Calculated properties

Formula & Symmetry & Case & Functional & Result \\
\hline
L12 Ir$_3$Sc & - & under 2 GPa pressure & WC & average DOS within approximately ±0.2 eV of the Fermi level 1.026 states/eV per atom; mean Fermi speed 4.021 10⁵ m/s \\
Nb$_4$Rh$_5$V & P4/mmm & +1.5% biaxial strain parallel to (001) & DFT-LDA & average DOS within approximately ±0.2 eV of the Fermi level 0.943 states/eV per atom \\